formula	case	method	remark	result
Ge(110):H, one H on each top Ge atom, after substituting Cl for 4.4 H per nm²	reaction H(surface) + 1/2 Cl2(g) → Cl(surface) + 1/2 H2(g), 1.36 nm² slab cell	rev-vdW-DF2//r2SCAN+rVV10	r2SCAN+rVV10 missed its lab check on metals	mean reaction energy (from zero up to this coverage) -1.57 eV
rearranged form of fluorinated α-Al2O3(1-102), with terminal F and bridging F, after adsorbing 1.6 HF per nm²	reaction HF(g) → HF(surface, split or whole), 1.22 nm² cell	rev-vdW-DF2//r2SCAN+rVV10	not checked against measurements; a rebuilt layer, which a real surface needn't reach	mean reaction energy (from zero up to this coverage) -1.42 eV; mean reaction energy (from 0.8 per nm² up to this coverage) -2.10 eV
Cl-covered Pd(111) at a coverage of 15.3 Cl atoms/nm², starting from the clean surface	reaction HCl(g) → Cl(surface) + 1/2 H2(g), 0.79 nm² slab cell	rev-vdW-DF2//r2SCAN+rVV10	r2SCAN+rVV10 missed its lab check; a rebuilt layer, which a real surface needn't reach; its electronic state is in doubt; r2SCAN+rVV10's magnetism here may be an artefact	mean reaction energy (from zero up to this coverage) -0.23 eV